First-principles data

compound & space group & method & result \\
\hline
Ag3BiTe3 & R-3 & HSE & calculated direct band gap 1.40 eV \\
MgZn2Se3 & Cc & at 0 K, r2SCAN & largest clamped electro-optic coefficient 2.23 pm/V; largest clamped electro-optic figure of merit n³r/ε with ε along the field 3.46 pm/V; constant-strain EO figure of merit n³r in the most favorable direction 29.5 pm/V \\